Calculated properties

With DFT (r2SCAN), we obtain for titanium-site hafnium (HfTi) (next to 3 Ge and 7 Si) in Ti2GeSi3 (C2, monoclinic) (1 of 12 replaced) (remark: doubtful: it includes the strain energy of another functional's geometry) a substitutional energy of 0.3 eV.
With DFT (PBE), we obtain for Mg6SiSn2 (Immm, orthorhombic) (remark: doubtful: it includes the strain energy of another functional's geometry) an E_f of -0.2 eV/atom.
With r²SCAN+D3(BJ), we obtain for a two-dimensional structure of Hf2S3Se (Cm, monoclinic) (1 layer thick) a CBM depth below vacuum of 5.1 eV.
Calculations on a neutral missing oxygen atom (VO) (next to 4 Mg and 2 Zn) in Mg4ZnO5 (magnesium zinc oxide) (C2/m, monoclinic) (pure-element reservoirs, 30-atom supercell) with DFT (r2SCAN) yield an energy of formation of 6.1 eV.